Calculated properties

We ran DFT-r2SCAN on ZrTiSb [P4/nmm] and found that its Fermi-level density of states g(EF) in the presence of SOC is 0.56 per eV per atom.
We ran DFT-r2SCAN on V3W3Al2 [Pmm2] and found that its Fermi-level density of states g(EF) in the presence of SOC is 0.85 per eV per atom and its atomisation energy per atom including spin-orbit effects is 5.63 eV per atom.
When Ba2IrGaN [P4/mmm] is calculated with r2SCAN+rVV10, the Fermi-level density of states g(EF) in the presence of SOC is 0.47 per eV per atom.
When Li2Ba3PaO6 [P-3m1] is calculated with DFT-r2SCAN, the Fermi-level density of states g(EF) in the presence of SOC is 0.13 per eV per atom.
When Li6CdPb [R-3m] is calculated with DFT-r2SCAN, the Fermi-level density of states g(EF) in the presence of SOC is 0.31 per eV per atom.
We ran DFT-r2SCAN on ordered TiTa2.5Nb0.5 [I4/mmm] and found that its Fermi-level density of states g(EF) in the presence of SOC is 1.39 per eV per atom and its atomisation energy per atom including spin-orbit effects is 6.60 eV per atom.
When La2TaPt3Si4 [P-4m2] is calculated with DFT-r2SCAN, the Fermi-level density of states g(EF) in the presence of SOC is 0.34 per eV per atom and the atomisation energy per atom including spin-orbit effects is 5.97 eV per atom.
We ran DFT-r2SCAN on Fe2Pt [Pnma] and found that its Fermi-level density of states g(EF) in the presence of SOC is 0.55 per eV per atom and its atomisation energy per atom including spin-orbit effects is 4.99 eV per atom.